Computed values

We ran r2SCAN on Be2H8LaLi [No. 147] and found that its E_form is -0.38 eV/atom.
We ran HSE06 on Cl3CrFRb2 [No. 71] and found that its theoretical band gap is 2.70 eV.
We ran r2SCAN on Ca2Pd3In5 [Cmc21] and found that its g(E_F) is 0.46 per eV per atom.
We ran r²SCAN+U on MgMnP2O7 [P-1] and found that its Mn 3d orbital occupancy per atom is 5.1, its Mn 3d-band center vs. VBM (occupied states) is -2.28 eV, its P 3p orbital occupancy per atom is 1.1, its P 3p-band center vs. VBM (occupied states) is -6.55 eV, its O 2p orbital occupancy per atom is 5.1 and its O 2p-band center vs. VBM (occupied states) is -4.23 eV.